compound	space group	case	functional	mean atomic volume [Å3/atom]
Er2PdAg	P4/mmm	-	GGA-PBEsol	22
AlN3ScY	P3m1, no. 156	+1.6% uniaxial strain parallel to [1-100]	PET-OMAD-S (machine-learned potential)	11